Computed values

compound  space group  case  method  remark  result
BaAuP  P-6m2  +0.5% uniaxial strain along [0001]  SevenNet-0 (machine-learned potential)  -  energy relative to the unstrained structure 0.110 meV atom⁻¹; uniaxial tensile stress (negative in compression) 0.264 GPa
Nb<sub>3</sub>MoRu<sub>2</sub>  P4/mmm  uniaxial strain ε = +1.5% along [001]  rVV10  -  energy relative to the unstrained structure 2.829 meV atom⁻¹; uniaxial tensile stress (negative in compression) 3.607 GPa
BeZnSe<sub>2</sub>  Cm  uniaxial strain ε = +0.8% along [010]  PET-OMat-S (machine-learned potential)  -  energy relative to the unstrained structure 0.358 meV atom⁻¹; uniaxial tensile stress (negative in compression) 0.724 GPa
NaBa<sub>4</sub>Ta<sub>3</sub>O<sub>12</sub>  Im-3m  +1.5% shear deformation between [110] and [001]  DFT (PBEsol)  -  energy relative to the unstrained structure 0.764 meV atom⁻¹; shearing stress (τ) 1.167 GPa
MnPt<sub>7</sub>  Cmmm  biaxially strained by +0.75% in the (001) plane  SevenNet-l3i5 (machine-learned potential)  -  energy relative to the unstrained structure 1.084 meV atom⁻¹; avg. in-plane stress (+ = tension) 1.496 GPa
FeB  Cmcm  uniaxial strain ε = +1.5% along [010]  TPSS  doubtful  energy relative to the unstrained structure 1.907 meV atom⁻¹; uniaxial tensile stress (negative in compression) 5.418 GPa
Pd<sub>5</sub>Au<sub>2</sub>Cu  I4/mmm  uniaxial strain ε = +1.5% along [100]  EAM (force field)  -  energy relative to the unstrained structure 1.154 meV atom⁻¹; uniaxial tensile stress (negative in compression) 1.593 GPa
RuSn<sub>2</sub>  I4/mcm  uniaxial strain ε = -2.4% along [100]  PET-OMat-S (machine-learned potential)  -  energy relative to the unstrained structure 5.312 meV atom⁻¹; uniaxial tensile stress (negative in compression) -3.568 GPa
Rh<sub>5</sub>Al<sub>3</sub>  Cmmm  biaxially strained by +0.5% in the (001) plane  MACE-MPA-0 (machine-learned potential)  -  energy relative to the unstrained structure 0.650 meV atom⁻¹; avg. in-plane stress (+ = tension) 1.483 GPa
CaMg<sub>2</sub>Ir  Cmcm  biaxially strained by +0.5% in the (001) plane  PET-OMAD-S (machine-learned potential)  -  energy relative to the unstrained structure 0.058 meV atom⁻¹; avg. in-plane stress (+ = tension) 0.161 GPa
Zr<sub>2</sub>Co<sub>2</sub>Ni  Immm  biaxially strained by +0.8% in the (001) plane  MACE-MPA-0 (machine-learned potential)  -  energy relative to the unstrained structure 1.523 meV atom⁻¹; avg. in-plane stress (+ = tension) 1.964 GPa
D019 Ti<sub>3</sub>Al  -  +1.8% shear deformation between [1-100] and [0001]  HSE06 hybrid DFT  doubtful: the cells may be in different spin or electronic states, so their differences needn't come from the stated change  energy relative to the unstrained structure -0.087 meV atom⁻¹
Co<sub>2</sub>Pt  P-3m1  (0001) plane strained biaxially by +2%, remaining dimensions unchanged  MEAM (force field)  -  energy relative to the unstrained structure 15.94 meV atom⁻¹; avg. in-plane stress (+ = tension) 9.408 GPa
Mg<sub>2</sub>HgZnS<sub>4</sub>  Cm  biaxially strained by -1.5% in the (010) plane  PBEsol+D3(BJ)  -  energy relative to the unstrained structure 2.552 meV atom⁻¹; avg. in-plane stress (+ = tension) -1.304 GPa
Mo<sub>3</sub>S<sub>4</sub>Te<sub>2</sub>  P3m1  biaxially strained by -3% in the (0001) plane  PET-OMat-S+D3(BJ) (machine-learned potential)  -  energy relative to the unstrained structure 25.95 meV atom⁻¹; avg. in-plane stress (+ = tension) -6.517 GPa
Cu<sub>2</sub>CdGeSe<sub>2</sub>Te<sub>2</sub>  C2  biaxially strained by -1.6% in the (010) plane  DFT (PBEsol)  -  energy relative to the unstrained structure 2.637 meV atom⁻¹; avg. in-plane stress (+ = tension) -1.029 GPa